compound	space group	system	method	remark	maximum zone-center phonon frequency (no LO-TO splitting) [cm⁻¹]
cubic TiW	Pm$\bar{3}$m, No. 221	+2.4% strain along [111], no Poisson relaxation	DFT (r2SCAN)	without LO-TO splitting	241